Calculated properties

Ga7Al (Fm-3m) by r2SCAN-L -> ΔHf 0.14 eV/atom
CdZn4S4Te (R3m) by LDA -> ΔHf -0.72 eV/atom
CrIn4 (Im-3m) by PBEsol -> ΔHf 0.10 eV/atom
NbRuAl2 (P4/mmm) by MACE-MPA-0 (machine-learned potential) -> ΔHf -0.50 eV/atom
Cu2CdSiSTe3 (Cm) by SevenNet-0 (machine-learned potential) -> ΔHf -0.27 eV/atom
Mg6HfZr2In3 (C2/m) by PBEsol -> ΔHf -0.19 eV/atom
LiHg2AlSe4 (I-4) by HSE06 (remark: doubtful: it includes the strain energy of another functional's geometry) -> ΔHf -0.77 eV/atom
B4PAsSb2 (Amm2) by r²SCAN -> ΔHf 0.12 eV/atom